DFT results

2H-WS2 (space group P63/mmc), Nb on W's site next to a vacancy of W / HSE (remark: Nb_W–v_W(-3) may not be converged; another spin is within 0.1 eV) / total magnetic moment in charge state -3: 0 μ_B
Sc2NiGeSi (space group C2/m), (010) surface, ending in Sc2NiGeSi over Sc2NiGeSi / r²SCAN / work function: 4.1 eV
tetragonal zirconium(IV) oxide, Rh on the Zr site (RhZr) / HSE (remark: further charges may be stable) / E_ZPL (electron capture, initial charge 0): 3.28 eV / lattice relaxation energy for electron capture by the 0 charge state: 0.90 eV / avg. phonon energy (e⁻ capture at q = 0): 78 meV / Huang–Rhys factor (lower bound) for electron capture in the 0 charge state: 11.6 / classical barrier for nonradiative electron capture in the 0 charge state: 1.57 eV / emission peak energy for radiative electron capture in charge state 0: 2.38 eV
Mg2BrCl3 (space group R-3m), Li on the Mg site (LiMg), site 3a at 0 0 0 / r2SCAN+rVV10 with HSE06 band edges (remark: further charges may be stable) / PL FWHM (300 K, electron capture, initial charge 0): 0.71 eV
Ba2Zn2B6O13 (space group P-1), (001) facet, terminated by O over Zn / r²SCAN / surface energy γ: 0.4 J/m2
cubic diindium trioxide, defect pair of N on the O site and an interstitial H atom (N_O–H_i) / HSE (remark: N_O–H_i(+6) is lower with its parts further apart; N_O–H_i(+6) may not be converged; N_O–H_i(+4) may not be converged; the host may rearrange around N_O–H_i(+6)) / charge-state transition level (6+/4+) referenced to the VBM: 0.29 eV / charge-state transition level (6+/4+) under the CBM: 2.32 eV
wurtzite GaN (space group P63mc), F on N's site next to Fe on Ga's site / HSE (remark: shallow levels aren't counted) / highest stable charge state: 2 e / lowest stable charge state q_min: 1 e
Pb7SnTe8 (space group Fm-3m), (110) facet, terminated by a half layer of Pb4Te4 over Pb3SnTe4, from the bulk band edges / HSE / CBM depth below vacuum: 3.7 eV